formula & space group & functional & result \\
\hline
Bi$_{4}$PbTe$_{7}$ & P$\bar{3}$m1, No. 164 & r2SCAN+rVV10 & linear strain along a (%) per 1% increase in volume 0.18; axial strain ε$_{c}$ (%) at a volume strain of 1% 0.64 \\
Ni3P & Cmcm & r²SCAN & linear strain along a (%) per 1% increase in volume 0.38; axial strain ε$_{b}$ (%) at a volume strain of 1% 0.31; axial strain ε$_{c}$ (%) at a volume strain of 1% 0.31 \\
RhZrP & Pnma, No. 62 & r²SCAN & linear strain along a (%) per 1% increase in volume 0.39; axial strain ε$_{b}$ (%) at a volume strain of 1% 0.31; axial strain ε$_{c}$ (%) at a volume strain of 1% 0.30 \\
Ba3GeO & Imma & r2SCAN+rVV10 & linear strain along a (%) per 1% increase in volume 0.34; axial strain ε$_{b}$ (%) at a volume strain of 1% 0.40; axial strain ε$_{c}$ (%) at a volume strain of 1% 0.26 \\
MgCa$_{2}$P$_{2}$ & Cmc2$_{1}$, No. 36 & r²SCAN & linear strain along a (%) per 1% increase in volume 0.22; axial strain ε$_{b}$ (%) at a volume strain of 1% 0.29; axial strain ε$_{c}$ (%) at a volume strain of 1% 0.50 \\
Al$_{2}$BiAs & I$\bar{4}$2d, tetragonal & r2SCAN+rVV10 & linear strain along a (%) per 1% increase in volume 0.34; axial strain ε$_{c}$ (%) at a volume strain of 1% 0.33 \\
SmRh$_{3}$Si$_{2}$ & P6/mmm, hexagonal & r²SCAN & linear strain along a (%) per 1% increase in volume 0.38; axial strain ε$_{c}$ (%) at a volume strain of 1% 0.24 \\
NbP & P-6m2 & r²SCAN & linear strain along a (%) per 1% increase in volume 0.42; axial strain ε$_{c}$ (%) at a volume strain of 1% 0.16 \\